Simulation summary

With r²SCAN + Boltzmann transport with a constant mean free path, we obtain for Ca2Pt2Ge [C2/c] (r2SCAN structure, axes b < c < a) (remark: this method missed its lab check; the mean Hall coefficient's sign depends on the scattering that is assumed; the bands' parts of the mean Hall coefficient nearly cancel, so unequal scattering could change even its sign; so anisotropic that a polycrystal's value can lie far from the mean) a directional mean of the ordinary Hall coefficient for ωcτ ≪ 1 at 295 K (RH < 0 for electrons) of -0.100 ×10⁻¹⁰ m³/C.
Calculations on an Os-on-In substitution in c-indium(III) oxide (in its lowest form at each charge) with DD-r²SCAN (remark: the supercell may bias an open shell's anisotropy; not checked against measurements) yield a biaxial strain coefficient of the formation energy ((001) plane, tensile strain positive) in charge state +2, Fermi energy at the valence-band maximum of 36 meV/%, a lowest slope of formation energy vs. tensile strain among defect orientations, uniaxial stress along [110], charge +2, Fermi level at the valence band maximum of -3 meV/% and a maximum strain derivative of the defect formation energy over orientations, uniaxial tension along [110], charge state +2, Fermi level at the VBM of 28 meV/%.
Calculations on the CH2C(CH)CH2 adsorbate on the Al/Rh-terminated RhAl(110) facet with rev-vdW-DF2 yield an adsorbate net charge from Bader charge analysis of -1.00 e, an adsorbate-induced work function change, one adsorbate per 1.01 nm² of -0.52 eV and a harmonic ν_max of the adsorbate of 3096 cm-1.
Calculations on nitrogen atom replacing selenium in a free-standing 2H-MoSe2 monolayer with r²SCAN+rVV10 (remark: a lower bound, as the guest's own compounds aren't counted; not checked against measurements) yield a defect formation energy in the neutral charge state, Mo-rich limit, N2 gas as the N reservoir of 0.44 eV and a defect formation energy in the neutral charge state, Se-rich limit, N2 gas as the N reservoir of 1.46 eV.
Calculations on cleavage of the Si–O bond by the oxygen atom of NH2OH in a Si(OH)2F-OSi(OH)3 cluster representing SiO2 in water (3 further explicit waters, etchant at 1 mol/L, associative path) with ωB97M-V/C-PCM//B3LYP-D4 (remark: this method missed its lab check; the change with temperature is unreliable) yield a log10 of the Eyring rate constant per bond (s⁻¹) at 80 °C and 1 M etchant of -0.1.
Calculations on the cleavage of the Si–O bond by H2O2 (O–O bond retained) in water for the Si(OH)2F-OSiH3 cluster model of SiO2 (3 further explicit waters, etchant at 1 mol/L, associative path) with B3LYP-D4/C-PCM (remark: this method missed its lab check) yield a ΔG at 25 °C from the lower to the upper of the two points defining the ωB97M-V barrier of 76.4 kJ/mol.
With ωB97M-V//PBE0-D3(BJ), we obtain for gaseous TaH3 (remark: spin-orbit coupling is treated only roughly) an electronic ground-state spin multiplicity of 3.
With DFT (r2SCAN), we obtain for Mn on Ti's site in TiSi2 [Fddd] a net Bader charge of manganese of 0.34 e, a Mn magnetic moment of 2.32 μB, a V_rel of -5.7 Å^3, a closest Mn-Si contact of 2.50 Å and a closest Mn-Ti contact of 3.20 Å.
With hybrid DFT (HSE06), we obtain for the C–vacancy complex (C_Al–V_Al) in corundum (aluminum oxide) (charge 0, spin 1, about C1 symmetry, nucleus: C with 3 O at 1.28 to 1.29 Å, part of the defect, 6.52 Å from the atom with the most spin) (remark: the ground state is unsure) a smallest-magnitude principal value of the ¹³C hyperfine tensor of -0.33 MHz, an intermediate-magnitude principal value of the ¹³C hyperfine tensor of -0.39 MHz, an A(¹³C) principal value (largest in magnitude) of 0.73 MHz and a core-polarization contribution to the ¹³C isotropic hyperfine coupling constant of 0.00 MHz.
Calculations on the Cs–Pt pair (neutral atoms, isolated) (lowest electronic state found) with scalar-relativistic r²SCAN yield a highest occupied molecular orbital (HOMO) energy at r = 0.4 Å of -3.52 eV, a highest occupied molecular orbital (HOMO) energy at r = 0.45 Å of -3.94 eV, a highest occupied molecular orbital (HOMO) energy at r = 0.5 Å of -3.48 eV, a highest occupied molecular orbital (HOMO) energy at r = 0.6 Å of -3.97 eV, a highest occupied molecular orbital (HOMO) energy at r = 0.7 Å of -3.20 eV and a highest occupied molecular orbital (HOMO) energy at r = 0.8 Å of -2.30 eV.
With DFT (LDA), we obtain for layered hexagonal (held flat) Al0.67Sc0.33N with Mg on 2.08% of the cation sites and Ti on 2.08% of the cation sites (stress-free, one quasi-random Al30Sc16TiMgN48 cell) (remark: not checked against measurements) a relative energy with respect to the wurtzite phase of 15.4 meV per formula unit.
Calculations on a C atom (in C14H17Ru; bonded to H, 2 C and Ru, and to Ru of the surface) of the adsorbed product of the step Ru(EtCp)2 → C14H17Ru* + H* (Ru(EtCp)2 dissociates at a C-H bond of an ethyl's CH3) on Ru(0001)-p(2×2)-O (θ = 1/4, hcp sites) (coverage 0.99 per nm²) with r²SCAN on r²SCAN+rVV10 geometries (remark: the product may have lower forms) yield an atoms-in-molecules (AIM) charge on C in the ground state of -0.28 e, a Q_Bader of C (final state, incl. core-hole charge) of -1.20 e and a number of electrons gained by the adsorbate on core-hole formation from Bader analysis, which overestimates the charge transfer of 0.52.
With hybrid DFT (HSE06), we obtain for oxygen vacancy (V_O) in amorphous gallium zinc oxide with Ga:Zn = 1:2 (156-atom sample no. 5, Fermi level at the conduction band minimum, against ½O2) (remark: a learned potential made the glass; not checked against measurements) an E_f + Em (lowest formation energy, long-range migration barrier), q = +2 of 4.86 eV.
Calculations on the gas-phase dissociative electron attachment e⁻ + SbOF2 → SbF2 + O⁻ with ωB97M-V//ωB97X-D3(BJ) (remark: not checked against measurements) yield a 0 K thermochemical threshold energy of 1.69 eV.
Calculations on an Au interstitial defect in cubic yttria (in the growth that favours it most, with chemical potentials relative to the elements of 0 eV for Au) with r²SCAN with HSE06 band edges (remark: a lower state may be missing; an unsure finite-size correction; not checked against measurements) yield an energy of formation for net charge +4 with the electron chemical potential at the VBM of -1.04 eV and an energy of formation for net charge +3 with the electron chemical potential at the VBM of -0.74 eV.
Calculations on a F-on-O substitution in alpha-tin monoxide [P4/nmm] (with the pure elements as reservoirs) with hybrid DFT (HSE06) (remark: an unsure finite-size correction; not checked against measurements) yield an E_form (EF at midgap) of -0.34 eV, a lowest-formation-energy charge state at midgap of 1 e and an energy of formation for net charge +1 with the electron chemical potential at the VBM of -0.51 eV.
With HSE06 on r²SCAN geometries, we obtain for an O atom (bonded to 1 In and 3 Zn at 2.00 to 2.20 Å) in amorphous indium zinc oxide with an atomic In:Zn ratio of 1:3 (defect-free, quenched sample 2) (remark: such values missed their lab check; a learned potential made the glass) an oxygen-17 quadrupolar coupling C_Q of 4.59 MHz.
Calculations on the aqueous cleavage of the Si-Ge bond of SiF3-GeH3 (a cluster model of SiGe) by OH⁻ (3 further explicit waters, etchant at 1 mol/L, associative path) with DLPNO-CCSD(T)/CBS//B3LYP-D4 plus ωB97M-V/SMD solvation (remark: this method missed its lab check; ωB97M-V's barriers for Ge and SiGe are far above those from measured etch rates) yield a Gibbs free energy barrier at 25 °C (largest rise from the reactants or any preceding minimum) of 46.9 kJ/mol and a log10 of the Eyring rate constant per bond (s⁻¹) at 25 °C and 1 M etchant of 4.6.
With HSE06 on r²SCAN geometries, we obtain for an O atom (bonded to 2 In, 1 Ga and 1 Zn; 2.54 Å from the defect) at interstitial H (charge -1; as a hydroxyl; nearest metals In at 2.4 Å, In at 2.6 Å, In at 2.6 Å, Ga at 2.7 Å and In at 3.0 Å) in amorphous multicomponent oxide with In, Ga and Zn cations in a mole ratio of 5:1:3 (remark: such values missed their lab check; a learned potential made the glass; the structure isn't a minimum in HSE06; it may ionize in a larger cell; metals trap two of the electrons, and in HSE06 such forms are almost never as stable as charge +1) an oxygen-17 quadrupolar coupling C_Q of -3.24 MHz.
Calculations on the gas-phase protolysis MoO2Cl2 + (CH3)2NNH2 → MoO2(CH3N(CH3)NH)Cl + HCl with PBE0-D3(BJ)//ωB97X-D3(BJ) (remark: the same calculation in ωB97M-V missed its lab check on transition metals' reaction enthalpies) yield a 298 K reaction enthalpy of -1.9 kJ/mol.
Calculations on a Ga atom (bonded to 4 O; to 5 O without the defect; 2.45 Å from the defect) at an O vacancy holding one H (charge -1; as H on metal; the missing O was bonded to 1 In, 2 Ga and 1 Zn; nearest metals Ga at 1.8 Å, In at 2.5 Å, Ga at 2.5 Å, Zn at 2.7 Å and Zn at 2.9 Å) in low-density a-InGaZnO4 (ρ = 5.53 g/cm³) with DFT (r2SCAN) (remark: such values missed their lab check; a learned potential made the glass; it may ionize in a larger cell; metals trap two of the electrons, and in HSE06 such forms are almost never as stable as charge +1; includes a lasting rearrangement of the glass) yield a gallium-71 quadrupolar coupling C_Q of 20.0 MHz and a η (EFG) of 0.61.
With r²SCAN+rVV10//rev-vdW-DF2, we obtain for splitting of chemisorbed MoOI3 into adsorbed MoOI2 and an iodine adatom on Si-terminated MoSi2(112) with the tetragonal structure (remark: this method puts whole depositions too far uphill) a reaction energy relative to isolated adsorbed species, without coadsorbate interactions of -0.53 eV.
Calculations on vacancy-trapped fluorine in tungsten [Im-3m] with DFT (r2SCAN) (remark: not checked against measurements) yield a log10 of the vacancy concentration per host atom required to trap 50% of the F at 100 °C of -58.2, a log10 of the vacancy concentration per host atom required to trap 50% of the F at 400 °C of -32.8 and a log10 of the vacancy concentration per host atom required to trap 50% of the F at 800 °C of -21.0.
With ωB97M-V//ωB97X-D3(BJ), we obtain for the AlCl2(C2H4) + Cl⁻ channel of DEA to gaseous AlCl3(C2H4) (remark: not checked against measurements) a 0 K thermochemical threshold energy of 0.88 eV.